crystal & space group & method & remark & energy of mixing ΔE_mix (reference states: InSe and AlSe, both in space group Fm-3m) [meV atom⁻¹] \\
\hline
ordered Al0.25In0.75Se & Pm-3m, No. 221 & AM05 & doubtful: the cell and its end members may not have kept one structure & 37.28 \\